{"compound": "trigonal Co2N (dicobalt nitride)", "space_group": "P-31m", "method": "r2SCAN", "average DOS within approximately ±0.2 eV of the Fermi level [states/eV per atom]": 0.914, "energy relative to the Pnnm phase [meV per atom]": 9.93}
{"compound": "Ba3WO6", "space_group": "Fm-3m", "system": "at 15 GPa", "method": "PBEsol", "electron band mass [m_e]": 0.61}
{"compound": "hexagonal MnNi5", "space_group": "P-62m", "system": "-0.75% biaxial strain in the (0001) plane", "method": "mBEEF", "net magnetic moment μ [μB per atom]": 1.15}
{"compound": "cubic ZnTiCl6", "space_group": "Fm-3m", "method": "PBEsol", "Hill-averaged shear modulus GH [GPa]": 19.51, "VRH-averaged elastic modulus E [GPa]": 51.43, "c11 [GPa]": 84.45, "c12 [GPa]": 28.44, "c44 [GPa]": 15.27}
{"compound": "tetragonal CsHI2", "space_group": "I4/mcm", "method": "PBEsol", "direction-averaged hole mass mh (harmonic mean) [m_e]": 0.821, "Hill-averaged shear modulus GH [GPa]": 4.33, "VRH-averaged elastic modulus E [GPa]": 11.22, "c11 [GPa]": 15.27, "c12 [GPa]": 8.21}
{"compound": "wolframite-type MgWO4", "space_group": "P2/c", "system": "+0.5% biaxial strain in the (001) plane", "method": "r²SCAN+rVV10", "strain energy [meV per atom]": 0.358, "mean in-plane stress σ∥ (positive = tensile) [GPa]": 1.386}
{"compound": "W2Ru5Co", "space_group": "Amm2", "method": "r2SCAN", "average DOS within approximately ±0.2 eV of the Fermi level [states/eV per atom]": 0.841, "Hill-averaged shear modulus GH [GPa]": 175.1, "VRH-averaged elastic modulus E [GPa]": 445.9, "Poisson's ratio from the Hill-averaged bulk and shear moduli": 0.273, "speed of sound (longitudinal, polycrystalline) [km/s]": 6.287, "transverse elastic wave velocity in the polycrystal [km/s]": 3.513}
{"compound": "tetragonal Fe6CoPt2Ni", "space_group": "P4mm", "method": "r2SCAN", "net magnetic moment μ [μB per atom]": 2.11}
{"compound": "tetragonal Ta3V4", "space_group": "I4/mmm", "method": "PBEsol", "average DOS within approximately ±0.2 eV of the Fermi level [states/eV per atom]": 1.597}
{"compound": "monoclinic HfTaV2C4", "space_group": "C2/m", "system": "+3% uniaxial strain along [100]", "method": "r2SCAN", "V/N [Å³/atom]": 10.5}
{"compound": "orthorhombic Pd3Au", "space_group": "Cmmm", "method": "PBEsol+DMFT", "largest long-lived d-shell local moment in the paramagnetic state [μB]": 0.123, "maximum instantaneous local moment of a d shell [μB]": 0.698, "m*/m_band": 1.213}
{"compound": "orthorhombic CdFe2O4 (cadmium ferrite)", "space_group": "Imma", "method": "r2SCAN", "speed of sound (longitudinal, polycrystalline) [km/s]": 6.594, "transverse elastic wave velocity in the polycrystal [km/s]": 3.228, "Debye temperature derived from elastic moduli [K]": 476.9}
{"compound": "monoclinic K3RhClF5", "space_group": "Cm", "method": "HSE06", "avg. 1NN shell distance (K site) [Å]": 2.672}
{"compound": "monoclinic ordered In0.25Al0.5Ga0.25As0.5P0.5", "space_group": "Cm", "method": "PBEsol", "formation energy per atom [eV per atom]": -0.36}
{"compound": "monoclinic ScTi5N6", "space_group": "C2/m", "system": "at 4 GPa", "method": "PET-OMat-S (machine-learned potential)", "V/N [Å³/atom]": 9.7}
{"compound": "orthorhombic Hf2VC2N", "space_group": "Imm2", "method": "r²SCAN+SOC", "average DOS within approximately ±0.2 eV of the Fermi level [states/eV per atom]": 0.393}
{"compound": "orthorhombic ordered Cd0.5Zn0.5S", "space_group": "Pna2_1", "method": "PET-MAD-S 1.6 (machine-learned potential)", "V/N [Å³/atom]": 22.3}
{"compound": "tetragonal ordered CoRuGe0.5Si0.5", "space_group": "P4mm", "system": "on the lattice of Co2Ni2GeSi", "method": "TM", "average DOS within approximately ±0.2 eV of the Fermi level [states/eV per atom]": 1.222}
{"compound": "InAlCl6", "space_group": "C2", "system": "+1.5% uniaxial strain along [100]", "method": "HSE06+BSE", "ground-state direct-exciton binding energy [eV]": 1.289, "lowest dipole-allowed exciton energy [eV]": 4.253, "threshold energy for strong absorption (10 per micrometer) [eV]": 4.199, "reflectivity R(λ = 589 nm) [%]": 10.07, "589 nm refractive index": 1.930}
{"compound": "rhombohedral CoPd2PtTe6", "space_group": "R-3", "system": "at 1.5 GPa", "method": "HSE06", "average DOS within approximately ±0.2 eV of the Fermi level [states/eV per atom]": 0.336}
{"compound": "rhombohedral CS14", "space_group": "R-3m", "system": "at 2 GPa", "method": "TM", "direction-averaged hole mass mh (harmonic mean) [m_e]": 2.590}
{"compound": "BaZnPb2", "space_group": "I4/mmm", "method": "r2SCAN", "V/N [Å³/atom]": 30.1}
{"compound": "tetragonal LiAgSnN2", "space_group": "P-4m2", "method": "PBEsol", "lowest optical phonon frequency at Γ (imaginary shown as negative) [cm⁻¹]": 14.48}
{"compound": "orthorhombic Y3Sc2AlN6", "space_group": "Pmm2", "method": "PBEsol", "V/N [Å³/atom]": 12.4}
{"compound": "rhombohedral V3W3RhGa", "space_group": "R3", "method": "r2SCAN", "ρ_calc [g/cc]": 12.60, "average nearest-neighbor distance ⟨dNN⟩ [Å]": 2.495, "a-axis length [Å]": 6.906, "c [Å]": 8.391, "⟨d⟩ from the W site to its 14 NNs [Å]": 2.833}
{"compound": "Cu3Au-type Mn3Ge", "system": "+1.6% biaxial strain in the (111) plane", "method": "PBEsol", "V/N [Å³/atom]": 11.9}
{"compound": "trigonal Fe2Co3Pt", "space_group": "P-3m1", "system": "-2.4% uniaxial strain along [0001]", "method": "PET-OMat-S (machine-learned potential)", "strain energy [meV per atom]": 7.449, "uniaxial stress (tension positive) [GPa]": -8.566}
{"compound": "monoclinic Au2Co2TeO6", "space_group": "C2/m", "system": "+4.5% biaxial strain in the (010) plane, other dimensions held", "method": "OFR2", "average DOS within approximately ±0.4 eV of the Fermi level [states/eV per atom]": 0.142, "spin polarisation in the vicinity of the Fermi level [%]": -40.43, "maximum spin magnetic moment on a single atom [μB]": 2.609}
{"compound": "orthorhombic Hf2Pt3Cu3", "space_group": "Pmmm", "system": "at 4.5 GPa", "method": "r2SCAN", "average DOS within approximately ±0.2 eV of the Fermi level [states/eV per atom]": 0.642}
{"compound": "hexagonal Hf5Ga4", "space_group": "P6_3/mcm", "method": "MACE-MPA-0 (machine-learned potential)", "remark": "without LO-TO splitting", "highest optical phonon frequency at Γ [cm⁻¹]": 207}
{"compound": "Ta3Pt", "space_group": "Cmmm", "system": "at 8 GPa", "method": "MACE-MPA-0 (machine-learned potential)", "V/N [Å³/atom]": 16.8}
{"compound": "hexagonal Y3MnAl3SiGe", "space_group": "P-6", "system": "spins alternating (0001) planes", "method": "r2SCAN", "net magnetic moment μ [μB per atom]": 0.00}